First-principles data

Compound & Space group & Method & Result \\
\hline
SrZnGa$_2$Ge & No. 44 & r²SCAN & unsigned quadrupole coupling constant (QCC) of Zn 8.93 MHz; highest pure quadrupole resonance frequency of zinc 2.58 MHz; electric field gradient V$_{zz}$ at Ge -4.91 ×10²¹ V/m²; electric field gradient asymmetry η at the germanium nucleus 0.49; unsigned quadrupole coupling constant (QCC) of Ge 23.3 MHz; highest pure quadrupole resonance frequency of germanium 3.80 MHz \\
CaCu$_4$Ag$_8$ & No. 139 & r²SCAN & unsigned quadrupole coupling constant (QCC) of Cu 14.5 MHz; highest pure quadrupole resonance frequency of copper 8.24 MHz \\